Computed values

Compound; Symmetry; Case; Method; Remark; Result
Zn2AuMg; I4/mmm, #139; (100)-oriented surface, film thickness 6.0 Å; vdW-DF2; doubtful; N(E) within ~0.2 eV of EF 0.426 states/eV per atom
A15 V3Ge; -; neutral germanium vacancy (Vac_Ge), vanadium-rich, 32 atoms/cell; r²SCAN; -; defect formation enthalpy ΔHf 3.49 eV
Ga2Ca2O5; Ima2, #46; -; N12-SX; -; calculated Eg 4.15 eV
Nb2PdS6; C2/m, #12; nanosheet, thickness of 2 layers; r2SCAN+D3(BJ); -; cleavage energy 0.46 J m-2